Calculated properties

At the ωB97M(2)//PBE0-D3(BJ) level, the gas-phase reaction Hf(NHtBu)4 → Hf(NHtBu)3 + NHtBu (remark: not checked against measurements) shows a bond dissociation enthalpy at 298 K of 422.2 kJ/mol. At the DFT-HSE06 level, Nb incorporated on the Al sublattice in alpha-alumina (R-3c, rhombohedral) (in its lowest form at each charge) (remark: the supercell may bias an open shell's anisotropy; not checked against measurements) shows a P_min (q = +1, EF at VBM), lowest principal value of the elastic dipole tensor Pij (P > 0 for expansion) of 11.3 eV, a second-largest principal value of the elastic dipole tensor Pij at q = +1 with the Fermi level at the valence band edge (positive sign for expansion) of 14.0 eV and a maximum eigenvalue of the elastic dipole tensor Pij for q = +1 and EF = E_VBM (positive = expansive) of 18.9 eV. At the HSE06 ΔSCF on r2SCAN+rVV10 geometries level, a C atom (in C3H8N; bonded to 2 H, N and C; one of 2 alike) of reacted Hf(NEtMe)4 (split into C6H16HfN2 (on O and Si) and 2 × C3H8N (on Si)) on dried non-crystalline SiO2 with strained, surface-exposed Si and free OH at an areal density of 1.4 nm⁻² (coverage 0.69 per nm²) (remark: its lab check passed, but had no case like this; one small patch, and a learned potential made the glass; the surface is metastable, as it has a lower form; other products may be lower) shows an EB(C 1s) (adsorbate-free surface E_vac = 0, calibrated to one experimental line) of 291.15 eV. According to PBE0-D3(BJ)//ωB97X-D3(BJ), gaseous Fe(allyl)2 (name: bis(allyl)iron) (remark: not checked against measurements) has a vertical ionization energy of 6.96 eV and an adiabatic ionization energy (AIE) including structural rearrangement of the cation of 6.25 eV. According to PBEsol + defect scattering theory, off-center Hf on Cu's site in CuAl2 (I4/mcm) (remark: not checked against measurements; a host atom left its site as it relaxed; may depend on the cell's size) has a Δρ0,avg/c in the dilute limit of 14.0 μΩ cm per at.%. According to optB88-vdW//rev-vdW-DF2, cleavage of iodine from surface-bound SiBr3I, with SiBr3 and I both staying adsorbed, on tetragonal WSi2(112) terminated by silicon (remark: not checked against measurements; an adsorbate has partly split) has an energy change of the surface reaction, each species adsorbed on its own of -1.24 eV. According to DFT-r2SCAN, Pd at the Cu(111)/TaN(0001) coincidence interface with Ta-terminated WC-type TaN (one solute atom per 0.66 nm², matched at 4:3 surface cells, rotated by 30°, TaN strained by -0.6% and -0.6%) (remark: not checked against measurements; an idealized interface, with no sites tried inside the TaN) has a minimum segregation energy over all sites, relative to a substitutional site in bulk Cu (negative if bound) of -0.18 eV. At the r2SCAN+rVV10 level, SiH2(NMe2)2 adsorbed on bare CoSi2(111), ending in a Si-Co-Si trilayer (coverage 0.91 per nm², intact) (remark: partly dissociated, with a bond stretched by over 18%) shows a substrate deformation energy E_def,sub of 0.30 eV, an adsorbate contribution to the deformation energy of 4.67 eV, an interaction energy of adsorbate and substrate frozen in their adsorbed geometries of -7.37 eV and a nonlocal correlation contribution to the adsorption energy (dispersion) of -0.75 eV.